Simulation summary

When BeHg3Se4 (I-42m) is calculated with r2SCAN+rVV10, averaged at 300 K, the average hole effective mass is 0.57 m_e.
We ran r2SCAN, averaged at 300 K, over all directions on W2TiO8 (C2/c) and found that its average hole effective mass is 2.83 m_e.
We ran r2SCAN+U+rVV10, without spin-orbit coupling, averaged at 300 K, over all directions on BaTiF6 (Fm-3m) and found that its average hole effective mass is 14.02 m_e.
We ran r2SCAN, averaged at 300 K, over all directions on Mg5P3O12F (P6_3/m) and found that its average hole effective mass is 4.82 m_e.
When Al2InN3 (Cmc2_1) is calculated with r2SCAN, averaged at 300 K, over all directions, the average hole effective mass is 1.61 m_e.
When Ag3Bi7S12 (C2/m) is calculated with r2SCAN+rVV10, without spin-orbit coupling, averaged at 300 K, over all directions, the average hole effective mass is 0.67 m_e.
When CdLi2GeO4 (Pmn2_1) is calculated with r2SCAN+rVV10, averaged at 300 K, the average hole effective mass is 2.59 m_e.
We ran r2SCAN, averaged at 300 K, over all directions on WCaN3 (C2/m) and found that its average hole effective mass is 1.15 m_e.
We ran r2SCAN, averaged at 300 K, over all directions on Al2Ge2O7 (C2/c) and found that its average hole effective mass is 5.38 m_e.
We ran r2SCAN, averaged at 300 K, over all directions on BeCa2N2 (P2_1/c) and found that its average hole effective mass is 1.26 m_e.
We ran r2SCAN, averaged at 300 K, over all directions on benitoite-type BaSi4O9 and found that its average hole effective mass is 2.56 m_e.
When ZnCu2SiSe2S2 (C2) is calculated with r2SCAN, averaged at 300 K, the average hole effective mass is 0.94 m_e.